We ran DFT (r2SCAN) on an O vacancy holding two H (charge +2) in amorphous InGaZnO4 generated with a cooling rate of 3 K/ps (remark: not checked against measurements; a learned potential made the glass; without the cell's charged background, about 0.2 eV higher per unit of positive charge; with the core hole its sign may differ; some sites include a lasting rearrangement of the glass) and found that its initial-state ΔEB(O 1s) (mean for non-hydroxyl O within 4 Å of the defect, referenced to the same atoms in the defect-free cell, averaged over 7 sites) is 0.15 eV, its initial-state O 1s BE shift (avg. over non-OH O within 4 Å of the defect vs. same atoms without it, min. of 7 sites) is 0.02 eV and its O 1s core-level shift ΔEB in the initial-state approximation, averaged over O within 4 Å of the defect excluding hydroxyl groups and referenced to those atoms without the defect (highest value among 7 sites) is 0.24 eV.